{"compound": "ordered Al1.5Ga0.5O3", "space_group": "R-3, no. 148", "system": "R-3-ordered, unlike-pair fraction 29%", "method": "PET-MAD-S 1.6 (machine-learned potential)", "relative energy vs. R3 ordering [meV atom⁻¹]": -0.909}